| compound | space group | case | theory | remark | result |
|---|---|---|---|---|---|
| NiAl (nickel monoaluminide) | No. 221 | ruthenium on an aluminum site at an antiphase domain boundary lying on (110), R = 1/2[11̄1], after in-plane sliding away from the ideal structure | RPBE on r²SCAN geometries | not checked against measurements; the reference site may not be converged | segregation energy (on the site nearest the fault plane, negative if bound) -0.371 eV |
| Mo(100) surface carrying 7.6 adsorbed fluorine atoms per nm², with no termination before adsorption | - | 0.79 nm^2 surface supercell | rev-vdW-DF2//r²SCAN+rVV10 | r2SCAN+rVV10 missed its lab check on level shifts; r2SCAN+rVV10's magnetism here may be an artefact | work function 5.48 eV; change in work function from the unmodified surface 1.12 eV |
| N_Al in Al₃Sc(111) (top surface layer, Al/Sc-terminated) | - | off-site relaxation of N | r²SCAN+rVV10 on rescaled rev-vdW-DF2 geometries | the same calculation in rev-vdW-DF2 missed its lab check on pure metals | substitution energy (N taken from gaseous NH3 minus 3/2 H2, Al returned to solid Al) 0.40 eV; segregation energy (from the like site 4.9 Å deep, negative if this site is favored) -0.61 eV |
| non-crystalline InGaZnO₄ formed by cooling at 3 kelvin per picosecond | - | O atom (neighbours Ga at 1.83 Å (which has 5 O), In at 2.10 Å (6 O), In at 2.15 Å (5 O)), defect-free quenched configuration #7 | LAK ΔSCF on r²SCAN geometries | not checked against measurements; a learned potential made the glass | core-level O 1s binding-energy shift (relative to its element's mean in the defect-free film) -0.66 eV |
| NH₂/NH-terminated a-Si₃N₄ (4.3 NH₂ nm⁻², 4.3 NH nm⁻²) | - | etch step (*N)Si(OH)3 + H2O(g) → *NH + Si(OH)4(g) (H2O breaking the last Si-N back bond; once the site has reacted with 2 H2O), at the Si atom initially coordinated to three O at 1.62, 1.64 and 1.64 Å and one N at 1.75 Å, breaking the 1.75 Å bond, 1.16 nm² supercell | RPBE//r²SCAN+rVV10 | not checked against measurements; one patch of a glass that a learned potential made; one site of one small amorphous model; the surface is metastable, as it has a lower form | adsorption energy before reaction (negative if bound) -0.10 eV |
| BaRh2Ge2 | I4/mmm | r2SCAN structure | r²SCAN+SOC | - | product ρλ of resistivity and mean free path (constant mean free path, along a) 36.3 ×10⁻¹⁶ Ω m²; product ρλ of resistivity and mean free path (constant mean free path, along c) 24.3 ×10⁻¹⁶ Ω m²; product ρλ of resistivity and mean free path (constant mean free path, from the conductivity's mean over directions) 31.1 ×10⁻¹⁶ Ω m² |
| clean TiN(100) surface | - | reaction Ru(chd)(CO)3 → C9H7O3Ru* + H* (by C-H scission, with the H going to the surface's N; Ru(chd)(CO)3 = tricarbonyl(1,3-cyclohexadiene)ruthenium), simulation cell cross-section 1.16 nm² | optB88-vdW//r²SCAN+rVV10 | not checked against measurements | reaction energy (from the separated reactants to the adsorbed products) -0.20 eV |
| bare monoclinic ZrO2(-111) | - | Si atom (in ClH2Si; bonded to 2 H and Cl, and to O of the surface) of reacted SiH2Cl2 (split into ClH2Si (on O and Zr) and Cl (on Zr)), coverage 0.75 per nm² | PBEsol ΔSCF on r²SCAN+rVV10 geometries | not checked against measurements; other products may be lower | core-level Si 2p3/2 binding-energy shift (relative to Si bonded to 2 H and 2 Cl in gaseous SiH2Cl2) -1.63 eV |
| alpha-gallia | No. 167 | cobalt interstitial (Coᵢ) | DD-RSH-CAM | a lower state may be missing; a further charge may be stable; this method missed its lab check | lowest stable charge 0.00 e |
| gas-phase reaction LaCp2(nPr) → LaCp2 + nPr | - | - | ωB97M(2)//PBE0-D3(BJ) | not checked against measurements | bond dissociation enthalpy at 298 K 261.8 kJ/mol |
| pristine MgO(100) | - | etch step SOCl2(g) → Cl (on 1 Mg) + SOCl (on 2 Mg and 1 O) (SOCl2 breaking its S-Cl bond), supercell cross-section 1.41 nm² | r²SCAN+rVV10 | - | highest occupied level of the slab (before the step, relative to vacuum) -5.46 eV; lowest unoccupied level of the slab (before the step, relative to vacuum) -1.39 eV; change in the cell's outward dipole (at the transition state, from the surface before the step) -1.07 e Å |
| one oxygen atom incorporated on the tantalum sublattice of TaSi₂ at 0.8 Å below the silicon-terminated (101̄2) face | - | off-site relaxation of O | rev-vdW-DF2 | this method missed its lab check on pure metals; a host atom moved far off its site; metastable, as a structure with a displaced host atom lies lower | substitution energy (O taken from gaseous H2O minus H2, Ta returned to solid Ta) 1.56 eV; segregation energy (from the like site 4.2 Å deep, negative if this site is favored) -2.27 eV |
| an O vacancy in amorphous In-Zn oxide (In:Zn = 2:1) | - | 168-atom sample no. 7 | DFT-r2SCAN | a learned potential made the glass; not checked against measurements | mean energy over all O sites, relative to the most stable form found (charge +2, each only locally relaxed) 1.18 eV; standard deviation of the energy over all O sites (charge +2, each only locally relaxed) 0.52 eV |
| glassy HfAl₂O₅ | - | one He atom, bottleneck geometry for a single cell: centre to nearest atom of the empty glass 1.63 Å, ring composition 2 Al, 3 Hf and 5 O, shortest guest–glass separation He···O 1.99 Å | transition-state theory on r²SCAN+rVV10 | not checked against measurements; a learned potential made the glass; uncertain by an order of magnitude or more; a real film may be far more permeable | log10 of the permeability in mol/(m s Pa) (that cell's, dilute gas, 25 °C) -41.6; log10 of the permeability in mol/(m s Pa) (that cell's, dilute gas, 200 °C) -31.2; log10 of the permeability in mol/(m s Pa) (that cell's, dilute gas, 400 °C) -26.0 |
| solid Sn(iPr-amd)2 | - | molecular crystal, space group Pbca, Z = 8 | rev-vdW-DF2 | this method missed its lab check on differences between like compounds; melting and decomposition are ignored; this method overstates metal-organics' vapor pressures, on average over tenfold; this functional's sublimation energies depend on the pseudopotentials | log10 of the vapor pressure in Pa (25 °C) -4.5; log10 of the vapor pressure in Pa (100 °C) -0.1; log10 of the vapor pressure in Pa (150 °C) 1.9; log10 of the vapor pressure in Pa (200 °C) 3.5; sublimation temperature at a vapor pressure of 1 Torr 429 K |
| (100) face of palladium with one phosphorus atom incorporated substitutionally in its first atomic layer | - | - | rev-vdW-DF2 | - | height of P above the clean surface's top atoms -0.40 Å; displacement of P from the lattice site 0.40 Å; distance from P to the nearest Pd 2.45 Å; Bader charge of P 0.19 e; largest displacement of a host atom 0.39 Å |